Calculated properties

compound & symmetry & theory & hole effective mass in the heaviest direction [m0] & vertical energy spacing from the valence band edge to the next band below [eV] & minimum energy spacing between the highest and second-highest valence bands near the band edge [eV] & splitting between the spin-up and spin-down valence band maxima [eV] \\
\hline
chalcopyrite SnCdP$_2$ & I$\bar{4}$2d & r2SCAN meta-GGA & 0.46 & 0.12 & 0.05 & 0.00 \\